First-principles data

an isolated pair of neutral Ga and Ba atoms, lowest electronic state found, relative to the separate atoms / scalar-relativistic Hartree-Fock (remark: not checked against measurements) / two-body interaction energy at 0.3 Å separation: 10181.3 eV / two-body interaction energy at 0.35 Å separation: 6893.5 eV / two-body interaction energy at 0.4 Å separation: 4811.0 eV / two-body interaction energy at 0.45 Å separation: 3377.8 eV / two-body interaction energy at 0.5 Å separation: 2441.8 eV / two-body interaction energy at 0.6 Å separation: 1374.6 eV
aqueous cleavage of the Si-Si bond of SiH2(OH)-SiH2CH3 (a cluster model of carbon-doped silicon) by F⁻, microsolvated by 3 extra waters, 1 mol/L etchant, associative route / PBE0-D3(BJ)/SMD//B3LYP-D4 (remark: this method missed its lab check) / Gibbs free energy of the reactant complex relative to the separated reactants at 25 °C: 18.0 kJ mol⁻¹ / ΔG for forming the first intermediate, an adduct, from the separate reactants at 25 °C: 41.3 kJ mol⁻¹ / ΔG(TS2, Si–Si cleavage) vs. separated reactants at 25 °C: 86.4 kJ mol⁻¹ / Gibbs free energy change at 25 °C from the separated reactants to the second intermediate, with the bond broken and a new group bonded to the central atom: 78.4 kJ mol⁻¹ / Gibbs free energy of TS3 (2 H transfers) relative to the separated reactants at 25 °C: 78.0 kJ mol⁻¹ / relative Gibbs energy of the post-reaction complex (25 °C, separated reactants as zero): -55.0 kJ mol⁻¹
C (space group Fd-3m), interstitial Mg, neutral, 1e20 defects/cm³ / r²SCAN + T-matrix and Boltzmann transport (remark: this method missed its lab check) / κ_lat at 300 K with boundary scattering (L = 20 nm): 53.5 W m-1 K-1 / κ_lat at 300 K with boundary scattering (L = 100 nm): 117 W m-1 K-1 / κ_lat at 300 K with boundary scattering (L = 1000 nm): 197 W m-1 K-1
Si-H oxidation in Si(GeH3)(SiH3)(OH)-H (SiGe model cluster) by CH3COOOH(aq), reactants plus 3 explicit H2O, etchant conc. 1 M, multistep oxidative route / r²SCAN-D4/SMD//B3LYP-D4 (remark: this method missed its lab check) / Gibbs free energy of the reactant complex relative to the separated reactants at 25 °C: 16.7 kJ mol⁻¹ / ΔG for forming the first intermediate, an adduct, from the separate reactants at 25 °C: 61.7 kJ mol⁻¹ / free energy of intermediate 2 (an adduct) with respect to the isolated reactants at 25 °C: 34.6 kJ mol⁻¹ / Gibbs energy of the third transition state relative to the separated reactants (H-O forms, Si-H breaks, O-O breaks and 3 H transfers, 25 °C): 55.3 kJ/mol / relative Gibbs energy of the post-reaction complex (25 °C, separated reactants as zero): -421.1 kJ mol⁻¹
the reaction AlHF* → AlF* + H* on Al-terminated RuAl(100) / harmonic transition-state theory on r²SCAN+rVV10//rev-vdW-DF2 (remark: the same calculation in rev-vdW-DF2 missed its lab check on barriers) / log10 k_f(200 °C) in s⁻¹: 2.0 / log10 k_f(300 °C) in s⁻¹: 3.9 / log10 k_f(400 °C) in s⁻¹: 5.3 / log10 of the reverse rate coefficient in s⁻¹ per surface site at 300 °C, for unit coverages of the reacting species: 10.5
prereaction complex for the ligand exchange AlCl3(g) + Zn(C2H5)2(g) → Al(C2H5)Cl2(g) + Zn(C2H5)Cl(g), multiplicity: singlet / ωB97M-V//ωB97X-D3(BJ) (remark: not checked against measurements) / relative enthalpy ΔH at 298 K (isolated reactants taken as zero): -44.5 kJ mol⁻¹
Mg in place of one Ni atom 0.5 Å below the Ni/Si-terminated NiSi(111) surface, axes b < a < c / r²SCAN+rVV10 on rescaled rev-vdW-DF2 geometries (remark: the same calculation in rev-vdW-DF2 missed its lab check on pure metals; a host atom moved far off its site) / substitution energy of Mg for Ni relative to solid Mg and ferromagnetic bulk Ni: 0.24 eV / segregation energy relative to the equivalent site 4.0 Å below the surface (negative if this site is favored): -2.46 eV
gas-phase dissociation Ga(O)Me⁻ → GaO⁻ + CH3 / ωB97M-V//ωB97X-D3(BJ) (remark: not checked against measurements) / 0 K dissociation energy: 0.88 eV
bixbyite-structure In2O3(111) fluorinated to 3.4 F per nm², reaction In(CH3)* + 2 F* → In vacancy + InF2(CH3)(g) at a top In atom (originally bonded to 3 O and 3 F), lateral cell area of 1.78 nm² / RPBE//r²SCAN+rVV10 (remark: not checked against measurements; a state may be metastable) / etch product desorption energy: 2.24 eV
aqueous conversion of [VO(OH)2(H2O)2] (trigonal bipyramidal, doublet) to [V(OH)4] (tetrahedral, doublet), water in the balanced reaction taken as liquid / LC-ωPBE-D3(BJ)/SMD//B3LYP-D4 with no outer waters (remark: not checked against measurements) / ΔG°(25 °C): 18.0 kJ mol⁻¹
the gas-phase ion-pair formation e⁻ + Rh(NH2)2 → Rh(NH2)⁺ + NH2⁻ + e⁻ / B2GP-PLYP-D3(BJ)//ωB97X-D3(BJ) (remark: not checked against measurements) / E_th (thermochemical, 0 K): 9.79 eV
tantalum(IV) carbide (TaC) (space group Fm-3m), [100] tensile deformation with full transverse and shear relaxation / r2SCAN / transverse strain along [010] at 1% tensile strain: -0.1 % / transverse strain along [010] at 2.5% tensile strain: -0.3 % / transverse strain along [010] at 5% tensile strain: -0.7 %
am-HfO2 with 6.7 F per nm² of surface, reaction Hf* + 4 F* + 4 SiH4(g) → Hf vacancy + HfH4(g) + 4 SiH3F(g) at a top Hf atom (originally bonded to 5 F and 1 O), lateral cell area of 1.19 nm² / HSE06-D3(BJ)//r²SCAN+rVV10 (remark: r2SCAN+rVV10 missed its lab check on which materials etch; one patch of a glass that a learned potential made; the surface is metastable, as it has a lower form) / overall reaction energy per removed atom: 8.79 eV
free-standing (100) slab of nonpolar orthorhombic (Pbcn) Hf0.5Zr0.5O2 with 4 cation layers, indexed with a = 4.9 Å, b = 5.7 Å, c = 5.2 Å, alternating Hf/Zr layers, no adsorbates / HSE06 on r²SCAN+rVV10 geometries (remark: not checked against measurements) / surface energy (mean of both faces): 1.9 J/m2 / ΔE_tot w.r.t. the bulk P21/c phase: 953.6 meV per cation / parent-crystal ΔE vs. bulk monoclinic (P21/c): 84.1 meV per cation / magnitude of the vacuum-level step across the film: 0.00 eV
WCl6 on θ = 0.25 ML O (hcp hollows, 2×2) on Ru(0001), coverage 0.99 per nm², reacted: split into WCl4 (on O and Ru) and 2 × Cl (on Ru), 2 W-Cl bonds opened / vdW-DF2 / min. d(W–O), adsorbate W to surface O: 1.77 Å
wurtzite AlN with C on 2.08% of the anion sites and O on 2.08% of the anion sites, stress-free, Al48CN46O cell / HSE06 (remark: this method missed its lab check) / computed band gap (counting any defect levels): 5.1 eV
H-terminated Si(111) surface, one H atop each top Si atom, after I substitution of 2.6 H nm⁻², removal of one surface atom as SiI(g), lateral cell area of 1.15 nm² / RPBE//r²SCAN+rVV10 (remark: not checked against measurements; an upper bound) / E_rem, lowest value among the sites found, any ligands sourced from the surface: 5.15 eV
EI fragmentation RuCl(CO) + e⁻ → [CO]⁺ + RuCl + 2e⁻ (gas phase) / r²SCAN-D4//ωB97X-D3(BJ) (remark: not checked against measurements; a ground state's spin is unsure) / E_th (thermochemical, 0 K): 16.11 eV
Pca21-phase HfO2 doped with 6.25% Y and 3.12% Ce (cation-site basis) and containing 1.56% compensating O vacancies (O-site basis), 0 GPa, one Hf29Y2CeO63 quasirandom supercell, spatially uniform +P to −P switching, tetragonal pathway / r2SCAN (remark: not checked against measurements) / activation barrier for ferroelectric switching: 66.6 meV per formula unit / energy of the switched state referenced to the as-built state, dopants staying on the same sites: 27.6 meV per formula unit / ferroelectric polarization P_s along c, half of the total reversal 2P_s: 45.7 μC cm⁻²
InGaZnO4 (space group P2/m), Al on Zn's site next to Li on Zn's site, with its cations ordered, in its lowest form at each charge / r2SCAN (remark: not checked against measurements) / lowest principal elastic dipole moment at charge 0 (positive sign: defect expands the lattice): -9.8 eV / middle principal value of the elastic dipole tensor P_ij at q = 0 (positive = expands the crystal): -8.4 eV / maximum eigenvalue of the elastic dipole tensor P_ij for q = 0 (positive = expansive): -7.5 eV
β-gallia, defect pair of a carbon dopant on an oxygen site and a missing oxygen atom, charge +1, spin 1/2, on the O site with 3 Ga at a mean 1.91 Å and the O site with 4 Ga at a mean 2.01 Å, about Cs symmetry, nucleus: O with 4 Ga at 1.87 to 2.18 Å, 2.83 Å from the atom with the most spin, mean of 2 alike / DD-PBE0 on HSE06 geometries (remark: this charge is never the stable one; the sign means little, as η is near 1) / nuclear quadrupole coupling constant of ¹⁷O: 2.99 MHz
Cu_i in amorphous MgSiO3, E_F = E_g/2 above the VBM / DD-PBE0 on r²SCAN geometries (remark: not checked against measurements; a learned potential made the glass) / ground-state charge state: 1 e
the hcp Ru(0001) / 1 atomic plane of hcp Ti(0001) / hcp Ru(0001) junction, listed from the bottom up, matched at 16:13:16 surface cells, strained by up to 1.5%, each crystal's close-packed rows turned from the last one's by 14° then 14° / r2SCAN (remark: an idealized interface) / interfacial separation between Ti and the overlying Ru: 2.14 Å / smallest Ti–Ru nearest-neighbour separation across the upper Ti/Ru interface: 2.37 Å
Si0.5Ge0.5(100), with OH on each dimer's Si and H on its Ge, on alternate sides of the row, reaction O-H* + SiMe3(NMe2) → O-SiMe3* + HNMe2 (SiMe3(NMe2) = (dimethylamino)trimethylsilane), 1.22 nm² cell, gas at 10 Pa / transition-state theory on r²SCAN+rVV10 (remark: this method missed its lab check on sticking probabilities; one random arrangement of the alloy) / log10 of the net rate per site in s⁻¹ at 150 °C, ignoring competing reactions: 0.6 / log10 of the net rate per site in s⁻¹ at 250 °C, ignoring competing reactions: 0.1 / log10 of the net rate per site in s⁻¹ at 350 °C, ignoring competing reactions: -0.3 / log10 of the net rate per site in s⁻¹ at 450 °C, ignoring competing reactions: -0.6
H_ad on the (100) face of Rh, H at its most stable site, 1.7 atoms/nm² / r²SCAN+rVV10 on rescaled rev-vdW-DF2 geometries (remark: the same calculation in rev-vdW-DF2 missed its lab check on pure metals) / ΔE_H = E(H*) − E(*) − ½ E(H2, gas): -0.64 eV
10-cation-layer free-standing (11-20) slab of hexagonal wurtzite ZnO (P63mc), 1 HCl(ads) per side per cell, cell area 29 Å² / LDA on r²SCAN+rVV10 geometries (remark: not checked against measurements; sensitive to the arrangement of H) / magnitude of the vacuum-level step across the film: 0.00 eV
one Mo adatom on free-standing monolayer 1H-MoS2 with two S vacancies, one per face at the closest possible separation, under 4% biaxial tensile strain / HSE06+rVV10 on r²SCAN+rVV10 geometries (remark: the same calculation in r2SCAN+rVV10 missed its lab check) / E_b at the lowest-energy site, relative to the free atom (positive = bound): 4.92 eV / transition-state energy for penetration relative to the free atom: -3.69 eV / most favorable site energy, adatom on the perfect sheet as reference: -3.02 eV / transition-state energy for passing through the sheet, relative to an adatom on the pristine sheet: -1.79 eV
germanium (Ge) (space group Fd-3m), ordered Ti-for-Ge substitution (1 per 16 Ge sites), cell formula Ge15Ti, SG F-43m, charge 0, tensile axis [111], other σ_ij = 0 / PBEsol / true stress at 1% tensile strain: 0.95 GPa / true stress at 2.5% tensile strain: 2.42 GPa / true stress at 5% tensile strain: 4.75 GPa / true stress at 7.5% tensile strain: 6.87 GPa / true stress at 10% tensile strain: 8.60 GPa / true stress at 12.5% tensile strain: 9.85 GPa
amorphous In-Ga-Zn-O (In:Ga:Zn = 2:1:1), In atom (bonded to 6 O at 2.11 to 2.53 Å), defect-free quenched configuration #1 / HSE06 on r²SCAN geometries (remark: such values missed their lab check, which had only other elements; a learned potential made the glass) / C_Q (e²qQ/h) of ¹¹⁵In: -186 MHz
cation-deficient wurtzite Al0.75Sc0.25N with 2.08% of cation sites vacant to compensate Zr on 6.25% of cation sites, (0001) growth plane, 0% biaxial strain, disorder represented by a single quasi-random Al32Sc12Zr3N48 supercell / HSE06 on r²SCAN+rVV10 geometries (remark: this method missed its lab check) / computed band gap (counting any defect levels): 3.6 eV
the aqueous cleavage of the Mo-O bond of MoO2(OH)-OMoO2OH (a cluster model of MoO3) by NH3, 3 further explicit waters, etchant at 1 mol/L, a path on which the metal first binds the new group / PBE0-D3(BJ)/SMD//B3LYP-D4 (remark: this method missed its lab check; the vibrations don't confirm a saddle; includes the metal's uptake of water; the metal may hold too few waters; forms with a further bridge, which can be much lower, were left out) / relative free energy of TS2 at 25 °C (Mo-O cleavage, separated reactants taken as zero): 6.8 kJ mol⁻¹
isolated system of one neutral cobalt atom and one neutral platinum atom, lowest-energy electronic state found / scalar-relativistic r²SCAN / HOMO level at 1.4 Å separation: -4.36 eV / HOMO level at 1.5 Å separation: -4.28 eV / HOMO level at 1.6 Å separation: -3.76 eV / HOMO level at 1.8 Å separation: -3.89 eV / HOMO level at 2 Å separation: -4.25 eV